DFT results

| Crystal | Symmetry | System | Theory | Remark | Result |
|---|---|---|---|---|---|
| alpha-Al2O3 | R-3c, #167 | N_O–F_O, charge 0, C1 symmetry, local vibrational mode: the only one | RPBE at r2SCAN's lattice | its lab check passed, but had no case like this | harmonic wavenumber 930 cm-1 |
| Zn at the Σ9 (221)[1-10] symmetric tilt boundary in body-centred cubic Mo | - | substituting for Mo, 1.12 solute atoms per nm² | r2SCAN + Landauer transport | this method missed its lab check on pure metals' clean boundaries; may not be converged | specific resistance added to the clean boundary's -0.029 fΩ m²; specific resistance 0.864 fΩ m²; mean electron reflection probability 50.8 %; Landauer conductance per area 0.5882 ×10¹⁵ S/m² |
| reaction CH3C(CH2)C(CH3)CH3* → dmbd* + H* on Ru(10-11) | - | dmbd: 2,3-dimethylbutadiene | rev-vdW-DF2 | not checked against measurements | reaction energy (each species adsorbed separately) -0.69 eV |
| unpassivated Ge(111)-2×2 surface with germanium adatoms | - | reaction Si2H6(g) → SiH3* + SiH3* (dissociative adsorption; SiH3 goes to the Ge adatom and SiH3 to the Ge rest atom) at an adatom and the nearest rest atom (bare Ge and bare Ge), 1.66 nm² cell | HSE06-D3(BJ)//r2SCAN+rVV10 | r2SCAN+rVV10 missed its lab check on barriers | activation barrier (from the adsorbed state) 0.84 eV; transition-state energy (relative to the separated reactants) 0.31 eV; reverse barrier 1.86 eV; overall barrier (largest rise from any state to a later one) 0.84 eV |
| hafnon (HfSiO4) | - | Va_Si defect, charge 0, spin 1, about C1 symmetry, nucleus: Hf with 8 O at 1.97 to 2.36 Å, 4.19 Å from the atom with the most spin | r2SCAN on HSE06 geometries | a lower, rearranged state exists; the state is in doubt | net spin on the atom (in its Voronoi cell) 0.004 electrons |
| slab model of the antipolar orthorhombic Pbca Hf0.5Zr0.5O2 (211) surface (free-standing, 5 cation layers) | - | indexed on a 10.0 × 5.2 × 5.1 Å cell, Hf and Zr in alternate planes, with 4 H2O taken up on each face per 90 Å² cell | r2SCAN+rVV10 | not checked against measurements; sensitive to the arrangement of H | mean bond length of O bound to 3 cations (at the face with the lower vacuum level) 2.14 Å; mean Bader charge of O bound to 3 cations (at the face with the lower vacuum level) -1.32 e; mean bond length of O bound to 4 cations (at the face with the lower vacuum level) 2.17 Å; mean Bader charge of O bound to 4 cations (at the face with the lower vacuum level) -1.34 e; mean bond length of OH bound to 1 cation (at the face with the lower vacuum level) 2.10 Å; mean Bader charge of OH bound to 1 cation (at the face with the lower vacuum level) -0.69 e |
| gas-phase reaction Al(C2H5)2F → Al(C2H5)(CH2)F + CH3 | - | - | a collision-limit estimate on CCSD(T)//PBE0-D3(BJ) with Lindemann falloff | not checked against measurements | log10 of an upper bound on the rate constant in s⁻¹ (300 °C, in 100 Pa of N2) -12.0 |
| aqueous-phase attack of the HF2⁻ ion that cleaves the Si–N bond of Si(NH2)(OH)2-N(SiH3)2 (a cluster representing silicon nitride) | - | 3 further explicit waters, etchant at 1 mol/L, associative path | LC-ωPBE-D3(BJ)/SMD//B3LYP-D4 | this method missed its lab check; the change with temperature is unreliable; probably overstates the barrier, as another protonated group would leave first; ωB97M-V's Si-N barriers are far below those from measured etch rates | log10 of the Eyring rate per bond in s⁻¹ (80 °C, 1 mol/L of etchant) 3.5 |
| a-InGaZnO4 model prepared by cooling at 3 K/ps | - | Zn atom (neighbours O at 1.92, 1.97, 1.97 and 2.12 Å; nearest metal Ga at 2.84 Å; 5.42 Å from the defect) at an O vacancy holding two H (charge +1; as H2; the missing O was bonded to 1 In, 1 Ga and 1 Zn; nearest metals In at 2.1 Å, Zn at 2.4 Å, Zn at 2.9 Å, Ga at 3.0 Å and Ga at 3.2 Å) | HSE06 on r2SCAN geometries | a learned potential made the glass; it may ionize in a larger cell; this form is never the stable one in HSE06 | net s spin on the atom (in its PAW sphere) 0.002 electrons; net p spin on the atom (in its PAW sphere) 0.001 electrons; net d spin on the atom (in its PAW sphere) 0.001 electrons |
| O_N at the 180° (10-10) domain wall in wurtzite AlN | - | the zigzag inversion boundary IDB*, at +4% biaxial strain across the polar axis, charge +1, one defect per 94 Å² of wall, wall moving held flat | HSE06 on r2SCAN+rVV10 geometries | not checked against measurements; uncorrected for its images' field, which can attract the wall | barrier for the wall to step through the defect (easier direction) 1.842 eV; barrier for the wall to step through the defect (harder direction) 1.991 eV; highest overall climb for the wall to pass the defect (easier direction) 2.079 eV; highest overall climb for the wall to pass the defect (harder direction) 2.082 eV |
| bare Au(111) | - | ordered monolayer of the thiol C12H10S (R-SH → RS* + ½ H2, R = biphenyl-4-yl), 4.58 molecules per nm², 2 per cell | r2SCAN+rVV10 on rev-vdW-DF2 geometries | not checked against measurements; without the herringbone reconstruction | work function of the uncoated surface 5.28 eV |
| α-cristobalite SiO2(101) with 4.9 Q³ silanols/nm² | - | C atom (in C9H27N3Sn; bonded to 3 H and N; one of 6 alike) of reacted Sn(iPr)(NMe2)3 (turned into C9H27N3Sn (with H2 from the slab, on O)), coverage 0.61 per nm² | r2SCAN on r2SCAN+rVV10 geometries | other products may be lower | Bader charge of C (ground state) 0.37 e; Bader charge of C (with the core hole, counting its charge) -0.74 e; adsorbate's gain of Bader electrons with the core hole (which overstates the charge transfer) 0.08; range of the initial-state C 1s shifts over the like atoms (highest less lowest) 0.43 eV |
| cubic ZnSe | - | Sn_Zn defect, charge +2, no free-carrier scattering, 1e20 defects/cm³ | PBEsol (partly with r2SCAN force constants) + T-matrix and Boltzmann transport | the same calculation in r2SCAN missed its lab check on dopants that give free carriers; the defect's scattering is probably a little low; the change in the bonds probably reaches beyond the atoms calculated | lattice thermal conductivity at 300 K (free paths limited by boundaries to 20 nm) 3.27 W/(m K); lattice thermal conductivity at 300 K (free paths limited by boundaries to 100 nm) 6.33 W/(m K); lattice thermal conductivity at 300 K (free paths limited by boundaries to 1000 nm) 11.1 W/(m K) |
| Al-terminated C15 Al2Sc(111) with a flat, clean surface | - | cut with its top layer 1.64 Å above the next (Sc) layer, primitive surface cell | r2SCAN | not checked against measurements | fraction of electrons reflected into another band 0.16 |
| Cu | Fm-3m | solute Ru on the (100) surface, unreconstructed, with the step along [011], on the vicinal (9 -1 1) surface with terraces 11.4 Å wide, one Ru per 7.6 Å of step, with Ru as an adatom on the terrace | PBEsol | converged only to about 0.04 eV | change in the work function from the clean surface's -0.24 eV |
| gas-phase dissociative ionization e⁻ + AlCl2(dmae) → AlCl2 + dmae⁺ (rearranged) + 2 e⁻ | - | dmae: 2-dimethylaminoethoxo | PBE0-D3(BJ)//ωB97X-D3(BJ) | not checked against measurements | thermochemical threshold energy at 0 K 10.85 eV |